r²SCAN+rVV10 run on Sr₂CuZn₂Sb₃ (P6₃/mmc), neutral Cu-on-Zn antisite (Cu_{Zn}), pure-element reservoirs, 48-atom supercell (remark: doubtful) finished: E_form = 0.5 eV
TPSS run on Ir₃RhAl₆ (P3m1), neutral Al monovacancy (V_{Al}) (site 3 of 6), pure-element reservoirs, 30-atom supercell (remark: doubtful: it includes the strain energy of another functional's geometry) finished: E_form = 3.2 eV
GGA-PBEsol run on Ti3Fe4Ga (P4/mmm), neutral Fe vacancy (8-fold site), 32-atom cell, from the pure elements (remark: doubtful: a label or description may not fit the structure that was computed) finished: E_form = 1.1 eV
LDA run on Fe₃Al₂Si (P6₃/mmc), neutral Fe monovacancy (V_{Fe}), pure-element reservoirs, 36-atom supercell (remark: doubtful: it includes the strain energy of another functional's geometry) finished: E_form = 1.7 eV